1. 4H-SiC, Be atom occupying a C lattice site, 4H polytype, charge +1, spin 3/2, on the quasi-cubic site of C, about C3v symmetry, nucleus: Si with 3 C at 1.87 Å and 1 Be at 2.10 Å, 2.1 Å from the atom with the most spin, mean of 3 alike: hybrid DFT (HSE06) (remark: this charge is never the stable one; the isotropic part lacks core polarization) ²⁹Si a_iso -30.3 MHz, ²⁹Si anisotropic HFCC A_aniso (A∥ = A_iso + 2A_aniso) -12.5 MHz
2. diamond cubic Si (space group Fd-3m), pair made of an interstitial vanadium atom and a substitutional Au dopant, charge +2, spin 1, about C2v symmetry, nucleus: Si with 4 Si at 2.34 to 2.35 Å, 4.8 Å from the atom with the most spin, mean of 2 alike: hybrid DFT (HSE06) (remark: the isotropic part lacks core polarization) ²⁹Si a_iso -11.9 MHz, ²⁹Si anisotropic HFCC A_aniso (A∥ = A_iso + 2A_aniso) -1.38 MHz